lead(II,IV) oxide (Pb3O4) (Pbam), (001) in-plane biaxial strain of +1%, no out-of-plane cell relaxation; DFT-r2SCAN; electron effective mass 0.55 m0
chalcopyrite silver aluminum telluride, under biaxial strain of -1.5% in the (100) plane; DFT-HSE06; electron effective mass 0.14 m0
C16H12N8Se2 (P-1); r2SCAN+D3(BJ) (remark: doubtful); electron effective mass 5.86 m0
BaAg2SiTe3Se (Cmm2); DFT-r2SCAN; electron effective mass 0.23 m0